Calculated properties

According to PBEsol on HSE06 geometries, a substitutional Zn impurity at the Al site in 2H-aluminium nitride (charge 0, spin 1/2, about C3v symmetry, nucleus: N with 4 Al at 1.89 to 1.90 Å, 2.92 Å from the atom with the most spin, mean of 3 alike) has a ¹⁴N Fermi contact hyperfine constant of 1.68 MHz, a nitrogen-14 anisotropic hyperfine parameter (A∥ − a)/2 of 2.47 MHz, a quadrupolar coupling constant C$_Q$ for nitrogen-14 of 0.27 MHz and a local spin population from Voronoi analysis of 0.047 electrons.